Computed values

GGA-PBEsol run on hexagonal Cu2GaBi (P-6m2), Pb-on-Bi substitution (PbBi), 1/8 substitution (remark: doubtful) finished: electronic density of states near the Fermi level (within about 0.4 eV) = 0.298 states/eV per atom